Calculated properties

[DFT-r2SCAN] W at the Σ5 (310)[001] symmetric tilt grain boundary in fcc Ir, substituting for Ir, 4.28 solute atoms per nm²: shortest W-Ir distance = 2.62 Å, Bader charge of the W solute = 1.40 e, expansion normal to the boundary, relative to the clean one = 0.02 Å